First-principles data

When MnFe5Co6 [Cmmm] is calculated with PBEsol (remark: doubtful), the formation enthalpy is 0.04 eV per atom.